When single hydrogen atom at an oxygen vacancy site in amorphous In-Ga-Zn oxide, cation ratio In:Ga:Zn = 1:3:2 (24 sites able to capture electrons sampled, E$_F$ − E$_{CBM}$ = 0) is calculated with HISS (remark: a learned potential made the glass; not checked against measurements), the site fraction with stable q = -1 is 54 % and the site fraction with stable q = +1 is 46 %.
We ran rev-vdW-DF2 on MoOCl$_4$ on CH$_3$/Mo(110) at a precoverage of 7.1 CH$_3$/nm² (slab cell with a surface area of 1.12 nm²) (remark: the layer rearranges into a higher form than its reference, and a lower one may exist) and found that its shortest Mo-Mo bond length at the adsorbate/surface interface is 2.57 Å, its nearest surface Mo distance from adsorbate Cl is 2.56 Å, its nearest surface Mo distance from adsorbate O is 2.03 Å, its r$_{max}$(Mo–Cl), adsorbate-internal bonds is 2.49 Å and its d_Mo–O of the adsorbed species is 2.17 Å.
We ran B2GP-PLYP-D3(BJ)//ωB97X-D3(BJ) on gaseous MoO(NMe2)2⁻ (doublet, anion of: bis(dimethylamido)oxomolybdenum) and found that its relative electronic energy of the quartet state (doublet = 0) is 0.36 eV.
When an In atom (with a share of the trapped electrons; neighbours O at 2.14, 2.15, 2.20 and 2.34 Å; nearest metal Ga at 2.69 Å; 1.87 Å from the defect) at an O vacancy holding one H (charge -1; as H on metal; the missing O was bonded to 1 In, 1 Ga and 2 Zn; nearest metals Ga at 1.5 Å, In at 1.9 Å, Zn at 2.2 Å, In at 3.0 Å and In at 3.6 Å) in amorphous InGaZnO_x (In/Ga/Zn molar ratio 2/1/2) is calculated with r²SCAN (remark: such values missed their lab check, which had only other elements; a learned potential made the glass; metals trap two of the electrons, and in HSE06 such forms are almost never as stable as charge +1), the ¹¹⁵In nuclear quadrupole coupling constant (C_Q) is -257 MHz and the quadrupole asymmetry parameter η is 0.69.
We ran r²SCAN on an In atom (bonded to 5 O; to 6 O without the defect; 2.50 Å from the defect) at an O vacancy (charge +2; the missing O was bonded to 3 In; nearest metals In at 2.3 Å, In at 2.5 Å, In at 2.7 Å, In at 3.2 Å and Ga at 3.5 Å) in amorphous InGaZnO$_4$ quenched at 270 K/ps (remark: such values missed their lab check, which had only other elements; a learned potential made the glass) and found that its ¹¹⁵In nuclear quadrupole coupling constant (C_Q) is -253 MHz and its quadrupole asymmetry parameter η is 0.32.
We ran HSE06 on Ag on Si's site next to interstitial H in diamond cubic Si in Fd-3m (charge +1, spin 1/2, about C1 symmetry, nucleus: Ag with 1 H at 1.77 Å and 4 Si at 2.40 to 2.77 Å, part of the defect, 2.52 Å from the atom with the most spin) (remark: transition-metal guests' couplings missed their lab check) and found that its smallest-magnitude principal value of the ¹⁰⁷Ag hyperfine tensor is -23.7 MHz, its middle principal value of A(¹⁰⁷Ag) by magnitude is 24.9 MHz, its principal ¹⁰⁷Ag hyperfine coupling constant of largest magnitude is 31.5 MHz and its core-polarization part of the isotropic ¹⁰⁷Ag hyperfine coupling is 1.45 MHz.
We ran transition-state theory on ωB97M(2)//PBE0-D3(BJ) on the gas-phase reaction BH2(NEt2) → BH2(NHEt) + C2H4 (remark: not checked against measurements) and found that its log10 k$_{uni}$ (s⁻¹) in the high-pressure limit at 200 °C is -26.6, its log10 k$_{uni}$ (s⁻¹) in the high-pressure limit at 300 °C is -19.4 and its log10 k$_{uni}$ (s⁻¹) in the high-pressure limit at 400 °C is -14.3.
We ran PBEsol ΔSCF on r²SCAN geometries on an oxygen–zirconium divacancy in zircon (ZrSiO$_4$) (charge -2, atom: O with 1 Si at 1.59 Å and 1 Zr at 2.07 Å, 2.2 Å from the defect) (remark: such values missed their lab check) and found that its ΔE$_B$(O 1s) relative to the perfect crystal is -1.76 eV.
We ran LC-ωPBE-D3(BJ)/SMD//B3LYP-D4 on the aqueous cleavage of the Si-O bond of SiF3-OSi(OH)F2 (a cluster model of SiO2) by water (3 further explicit waters, in pure water, associative path) (remark: this method missed its lab check; no saddle was found, so a constrained structure stands in for it; in ωB97M-V/SMD it lies below a neighboring minimum, so is no barrier from that side) and found that its ΔG of TS1 for Si-O bond formation at 25 °C with respect to the separate reactants is 11.1 kJ mol⁻¹.
When LaPd$_2$In in P6$_3$/mmc (crystal structure from r2SCAN) is calculated with LAK + Boltzmann transport with a constant mean free path (remark: the same calculation in r2SCAN missed its lab check), the Hall carrier concentration n$_H$ at 295 K (from the magnitude of the mean R$_H$) is 2.32 ×10²² cm⁻³ and the carrier Hall mobility normalised to a mean free path of 1 nm at 295 K is 1.95 cm²/(V s).
When gaseous MoO2(OiPr) (name: isopropoxodioxomolybdenum) is calculated with binary-encounter-Bethe (BEB) theory on Hartree-Fock orbitals with an ωB97M-V threshold (remark: not checked against measurements; Hartree-Fock's electronic state may differ from DFT's), the peak total electron-impact ionisation cross-section is 15.1 Å² and the electron energy at the ionization cross section maximum is 88 eV.
When the reaction Co(tmeda)Cl2(g) + SiCl4(g) + 3 H2(g) → CoSi(s) + tmeda(g) + 6 HCl(g) (tmeda: tetramethylethylenediamine) is calculated with ωB97M(2) with measured sublimation enthalpies and rev-vdW-DF2's formation energy of the solid (remark: the same calculation in ωB97M-V missed its lab check), the heat of reaction at 298 K (ΔH) is 3.30 eV.